Computed values

compound	theory	work of interfacial separation [J m-2]	shortest interatomic distance across the interface [Å]	interfacial dipole energy [eV]
tetragonal BaMoO4(001) on cubic KI(100)	r²SCAN+rVV10	0.30	2.74	0.33